Computed values

PBEsol run on Si: silicon with 1 B and 3 O added, and 1 Si removed, in charge state −1, structure 1e2c5b finished: energy from the start = 0.19 eV